Calculated properties

Within r2SCAN+rVV10, dicobalt hexacarbonyl tert-butylacetylene adsorbed on bare β-Si3N4(0001) (coverage 0.67 per nm², reacted: split into Co2C12H9O6 (on N and Si) and H (on N), 1 C-H bond opened) (remark: not checked against measurements; the surface is metastable, as it has a lower form; other products may be lower) is found to have a reactive adsorption energy from the gas (negative if exothermic) of -7.51 eV. SiHMe3 adsorbed on bare Cu2O(111) (coverage 0.81 per nm², reacted: split into SiC3H9 (on O) and OH (with O from the surface, unbound), 1 Si-H bond opened) was studied in rev-vdW-DF2//r2SCAN+rVV10 (remark: not checked against measurements; other products may be lower), where its reactive adsorption energy from the gas (negative if exothermic) equals -2.16 eV. Within r2SCAN+rVV10, ZrCp(NMe2)3 adsorbed on hydroxylated monoclinic HfO2(001), with 7.6 bridging OH per nm² (coverage 0.95 per nm², reacted: ZrC11H24N3 (with H from the surface, on Hf and O), 3 Zr-C bonds opened) (remark: not checked against measurements; other products may be lower) is found to have a reactive adsorption energy from the gas (negative if exothermic) of -2.04 eV. CO adsorption on GaAs(110) bearing Ga–OH and As–H terminations, one per top atom (coverage 0.74 per nm², reacted: CHO2 (with OH from the surface, on Ga)) was studied in r2SCAN+rVV10 (remark: not checked against measurements; the surface is metastable, as it has a lower form; other products may be lower), where its reactive adsorption energy from the gas (negative if exothermic) equals -1.15 eV.